1. am-Ga2O3, Ga atom (bonded to 4 O; 3.51 Å from the defect) at an O vacancy (charge +2; the missing O was bonded to 4 Ga; nearest metals Ga at 1.9 Å, Ga at 2.1 Å, Ga at 2.4 Å, Ga at 2.6 Å and Ga at 3.1 Å): LAK on r2SCAN geometries (remark: such values missed their lab check; a learned potential made the glass) C_Q (e²qQ/h) of ⁷¹Ga -15.8 MHz
2. pristine Mo(110), C atom (in C4H4S; bonded to H, C and S, and to Mo of the surface) of reacted thiophene (rearranged), surface concentration Γ = 0.89 nm⁻²: r2SCAN ΔSCF on r2SCAN+rVV10 geometries (remark: its lab check passed, but had no case like this; other products may be lower) binding energy Eb of the carbon 1s level with respect to the Fermi energy after calibration to one experimental line 284.01 eV
3. rearranged fluorinated (-111)-oriented monoclinic ZrO2 surface with F, after adsorption of 4.5 × 10¹⁴ HF molecules/cm², removal of one surface atom as H2O(g), 1.33 nm² surface cell: r2SCAN+rVV10 (remark: not checked against measurements; a rebuilt layer, which a real surface needn't reach; an upper bound) energy cost of removal at the easiest site found, with any ligands abstracted from the surface 1.60 eV
4. amorphous InGaZnO4 (cooled at 270 K/ps), O atom (bonded to 2 Ga and 1 Zn; 2.80 Å from the defect) at interstitial H (charge -1; as a hydroxyl; nearest metals Zn at 2.4 Å, Ga at 2.4 Å, Ga at 2.8 Å, Ga at 3.4 Å and Ga at 3.6 Å): DFT (r2SCAN) (remark: not checked against measurements; a learned potential made the glass; metals trap two of the electrons, and in HSE06 such forms are almost never as stable as charge +1; includes a lasting rearrangement of the glass; without the cell's charged background, about 0.2 eV higher per unit of positive charge; with the core hole its sign may differ) initial-state O 1s binding energy relative to the average for oxygen in the defect-free film -0.28 eV, defect-induced initial-state shift in the O 1s binding energy of the same atom -0.50 eV